r²SCAN run on Gd-Pt-In compound GdPt₄In [#216] finished: spontaneous magnetization = 0.75 T, P(E_F) = 7 %
r2SCAN+U run on Cu2NiV3(PO4)6 [P1] finished: spontaneous magnetization = 0.082 T
r2SCAN+U run on ordered AmZr₀.₅Ti₀.₅O₃ [#87] finished: spontaneous magnetization = 1.27 T, P(E_F) = 100 %
r²SCAN run on Ti-Ir-Pd compound Ti₃Ir₂Pd [#123] finished: spontaneous magnetization = 0.18 T, P(E_F) = 27 %
r²SCAN run on Rb₂NpIr₃O₁₂ (rubidium neptunium iridium oxide) [#166] finished: spontaneous magnetization = 0.021 T, P(E_F) = 10 %
r2SCAN+rVV10 run on KPuSnTe3 [P21/m] finished: spontaneous magnetization = 0.26 T
r²SCAN run on Fe-Pd-Pt compound Fe₅Pd₅Pt₂ [#12] finished: spontaneous magnetization = 1.25 T, P(E_F) = -56 %
r²SCAN run on HfFe4Zn [F-43m] finished: spontaneous magnetization = 1.23 T, P(E_F) = -63 %
r2SCAN+U run on KMo2O2(PO4)(P2O7) [C2/c] finished: spontaneous magnetization = 0.086 T
r²SCAN run on AgPuMo₂O₈ (silver plutonium molybdenum oxide) [#82] finished: spontaneous magnetization = 0.36 T
r2SCAN+U run on GdNi₇O₁₂ (gadolinium nickel oxide) [#204] finished: spontaneous magnetization = 0.87 T, P(E_F) = 100 %
r²SCAN run on Hf-Fe-Al compound HfFe₄Al [#216] finished: spontaneous magnetization = 1.08 T, P(E_F) = -16 %
r²SCAN run on La-Co-In compound La₁₁Co₅In [#12] finished: spontaneous magnetization = 0.005 T, P(E_F) = 0.0 %
r²SCAN run on Co-Ni-Zn compound CoNi₁₄Zn [#38] finished: spontaneous magnetization = 0.78 T, P(E_F) = -71 %
r2SCAN+U run on Sr₁₆Ti₁₂O₃₉ (strontium titanium oxide) [#1] finished: spontaneous magnetization = 0.009 T, P(E_F) = 35 %
r²SCAN run on Na₆AgF₁₂ (sodium silver fluoride) [#148] finished: spontaneous magnetization = 0.22 T, P(E_F) = 15 %
r2SCAN+rVV10 run on Na₃MnTi₂Te₆ (sodium manganese titanium telluride) [#12] finished: spontaneous magnetization = 0.22 T
r2SCAN+rVV10 run on KMnPuTe₃ (potassium manganese plutonium telluride) [#11] finished: spontaneous magnetization = 0.28 T
r2SCAN+U run on Cu₃ZnCo₄O₁₂ (copper zinc cobalt oxide) [#204] finished: spontaneous magnetization = 0.026 T, P(E_F) = -31 %
r2SCAN+U run on Li₂NpF₈ (lithium neptunium fluoride) [#139] finished: spontaneous magnetization = 0.087 T
r2SCAN+rVV10 run on CrTi₄Te₈ (chromium titanium telluride) [#12] finished: spontaneous magnetization = 0.21 T, P(E_F) = 86 %
r²SCAN run on BaCu2Ge3O9·H2O [Cmcm] finished: spontaneous magnetization = 0.11 T
r2SCAN+U run on TlNpSn₂I₈ (thallium neptunium tin iodide) [#10] finished: spontaneous magnetization = 0.086 T
r²SCAN run on Y₆PdGe₂ (yttrium palladium germanide) [#189] finished: spontaneous magnetization = 0.15 T, P(E_F) = 80 %